1. gas-phase reaction W(NEt2)6 + H2O → W(NEt2)5(OH) + HNEt2: PBE0-D3(BJ) (remark: not checked against measurements) reaction enthalpy at 298 K -73.0 kJ/mol, reaction entropy at 298 K and 1 bar 67 J/(mol K)
2. addition MoO2Br2(g) + HCHO(g) → Mo(HCOO)(OH)Br2(g): PBE0-D3(BJ)//ωB97X-D3(BJ) (remark: not checked against measurements) reaction enthalpy at 298 K -58.4 kJ/mol